Simulation summary

Within hybrid DFT (HSE06), YSc2Cu3O6 [C2/m] is found to have a V/N of 13.6 A^3/atom.
Within DFT (r2SCAN), BaHfK$_2$SSe$_3$ [P1, #1] is found to have an E$_{form}$ of -1.76 eV atom⁻¹.
Zr2NiSn [P21/m] was studied in MACE-MPA-0 (machine-learned potential), where its shear modulus (VRH average) equals 35.06 GPa, its Hill Young's modulus E$_H$ equals 95.49 GPa, its Hill-averaged Poisson ratio equals 0.362, its longitudinal sound speed in the polycrystalline material equals 4.670 km/s, its transverse acoustic velocity v$_T$ in polycrystalline form equals 2.173 km/s and its Debye temperature from elastic wave velocities equals 267.9 K.
AlF$_6$Fr$_2$Na [Fm$\bar{3}$m, #225] was studied in hybrid DFT (HSE06), where its volumetric mass density equals 5.887 g/cc, its mean nearest-neighbour (NN) spacing equals 2.174 Å, its unit cell dimension a equals 8.829 Å and its average distance from the Al site to its 6 nearest neighbors equals 1.841 Å.
Ga$_2$Sc [P6/mmm, #191] was studied in BEEF-vdW, where its DOS within ~0.2 eV of E$_F$ equals 0.430 states/eV per atom and its average Fermi velocity equals 5.455 10⁵ m/s.
GeS$_5$Sn$_4$ [R$\bar{3}$m, #166] was studied in DFT (r2SCAN), where its C$_{44}$ equals 52.68 GPa, its Hill-averaged Poisson ratio equals 0.250, its longitudinal sound speed in the polycrystalline material equals 4.648 km/s, its transverse acoustic velocity v$_T$ in polycrystalline form equals 2.682 km/s and its Debye temperature from elastic wave velocities equals 309.5 K.
HfTe$_4$Ti [P2/m, #10] (pressure: 1.5 GPa) was studied in HSE06+D3(BJ) (remark: without LO-TO splitting), where its highest optical phonon frequency at Γ equals 284 cm⁻¹.
Sc$_2$O$_2$S (scandium oxysulfide) [P$\bar{3}$m1, #164] (-1.5% (0001) biaxial strain) was studied in DFT (PBEsol), where its strain energy equals 5.562 meV atom⁻¹ and its avg. in-plane stress (+ = tension) equals -4.405 GPa.